DFT results

Within r²SCAN+rVV10, the ligand transfer O* + Hacac → O-H* + acac*, which hands acac to a top Sc atom (originally bonded to 5 O) on bare bixbyite Sc2O3(111) (1.67 nm² cell) is found to have a TS Bader partial charge on the reacting Sc atom of 2.08 e and a TS Bader partial charge on the reacting H atom of 0.65 e.